Zr3TeO8 [P2_1/c]
functional: r2SCAN
bulk modulus B_0: 85 GPa

PbFCl-type BiOBr
functional: LDA
bulk modulus B_0: 46 GPa